fcc Ti, pressurized to 4 GPa | PBEsol | electron-phonon coupling constant λ: 1.202 | electrons' mean free path at 300 K: 1.673 nm; vs lab value: Ti (hcp, P63/mmc) at ambient pressure: electron–phonon coupling constant 0.38
rock-salt CdO, (111)-plane biaxial strain: -0.75% | SevenNet-0 (machine-learned potential) | energy relative to the unstrained cell: 0.921 meV/atom | mean in-plane stress, positive in tension: -1.444 GPa
ScInAlN3 (P3m1) | r2SCAN+rVV10 (remark: doubtful: it includes the strain energy of another functional's geometry) | formation energy: -1.18 eV per atom
Nb2CAs MAX phase (P63/mmc) | PBE+SOC | density of states within about 0.2 eV of the Fermi level: 0.362 states/eV per atom
TiMoN2 (P-6m2) | PBEsol | resistivity times mean free path, ρλ (in the basal plane): 19.94 10⁻¹⁶ Ω m² | resistivity times mean free path, ρλ (along c): 59.23 10⁻¹⁶ Ω m² | Poisson's ratio (Hill average): 0.220 | longitudinal speed of sound in a polycrystal: 9.278 km/s | transverse speed of sound in a polycrystal: 5.559 km/s | elastic Debye temperature: 860.3 K
zinc-blende CdS (F-43m) | AM05 | shear modulus (Hill average): 18.79 GPa | Young's modulus (Hill average): 50.93 GPa | elastic constant C11: 72.52 GPa | elastic constant C12: 51.46 GPa | elastic constant C44: 27.69 GPa; vs lab value: CdS (P63mc): Young's modulus 45 GPa; CdS (hexagonal, P63mc): shear modulus 15 GPa (293 K, polycrystal average from single-crystal data)
CsCl-type LiI | HSE06 | calculated smallest direct gap: 2.564 eV; vs lab value: LiI (NaCl structure, Fm-3m): band gap 6.1 eV
AlB2-type HfB2 (P6/mmm), [0001] axis strained uniaxially by -0.8% | PBEsol | lattice constant a: 3.132 Å | lattice constant c: 3.420 Å | density: 11.44 g/cm³ | mean distance to the nearest neighbour: 2.035 Å | shortest distance from B to its first shell of neighbours: 1.808 Å | longest distance from B to its first shell of neighbours: 1.808 Å; vs lab value: unstrained HfB2 (C32, P6/mmm): a = 3.142, c = 3.475 Å (B-rich); unstrained HfB2 (hexagonal, P6/mmm): density 11.19 g/cm³ (theoretical density)
AlIrAgCu (P3m1) | PBEsol | density of states within about 0.2 eV of the Fermi level: 0.399 states/eV per atom | mean Fermi velocity: 6.672 10⁵ m/s | shear modulus (Hill average): 70.39 GPa | Young's modulus (Hill average): 185.7 GPa | elastic constant C11: 284.6 GPa | elastic constant C12: 123.3 GPa
β-La | r²SCAN | density of states within about 0.2 eV of the Fermi level: 1.802 states/eV per atom | mean Fermi velocity: 4.213 10⁵ m/s | Drude plasma energy (mean over directions): 5.497 eV | resistivity times mean free path, ρλ (mean over directions): 7.944 10⁻¹⁶ Ω m²
WC-type NbN, [11-20] axis strained by +2%, remaining dimensions unchanged | PBEsol | mean distance to the nearest neighbour: 2.220 Å | shortest distance from Nb to its first shell of neighbours: 2.220 Å | longest distance from Nb to its first shell of neighbours: 2.234 Å
ordered BeTe0.25Se0.75 (P-43m) | PBEsol | density: 4.574 g/cm³ | mean distance to the nearest neighbour: 2.263 Å | lattice constant a: 5.259 Å | mean distance from Te to its 4 nearest neighbours: 2.370 Å | mean distance from Se to its 4 nearest neighbours: 2.248 Å
ordered Sc0.5In0.5N (R3m) | PBEsol | long-wavelength refractive index (mean over directions): 2.665
CoNi3Si8 (Pm-3m) | PBEsol (remark: doubtful) | density of states within about 0.4 eV of the Fermi level: 0.170 states/eV per atom | energy of mixing from CoSi2 and NiSi2 in the Fm-3m structure: -34.00 meV/atom
GaBP2 (P3m1), (0001)-plane biaxial strain: +1% | PBEsol | elastic constant C33: 301.3 GPa | elastic constant C44: 65.54 GPa | energy relative to the unstrained cell: 2.223 meV/atom | mean in-plane stress, positive in tension: 2.544 GPa | Poisson's ratio (Hill average): 0.199 | longitudinal speed of sound in a polycrystal: 7.501 km/s
rock-salt PbTe, (001)-plane biaxial strain: +1% | PBEsol (remark: doubtful) | mean electronic relative permittivity: 29.34 | long-wavelength refractive index (mean over directions): 5.417; vs lab value: PbTe (Fm-3m): electronic permittivity 33.4 (5e+17 carriers per cm³, 300 K, p-type); unstrained PbTe (Fm-3m): refractive index 5.7 (infrared)